niobium diffusion along the Σ5 (210)[001] symmetric tilt grain boundary in fcc rhodium
functional: RPBE
remark: the same calculation in r2SCAN missed its lab check
migration barrier of the pair of substitutional Nb and a vacancy on Rh sites (along [001]): 1.09 eV
migration barrier of the pair of substitutional Nb and a vacancy on Rh sites (along [1-20]): 1.33 eV
migration barrier of the Nb interstitial or interstitialcy (along [001]): 1.12 eV
migration barrier of the Nb interstitial or interstitialcy (along [1-20]): 1.37 eV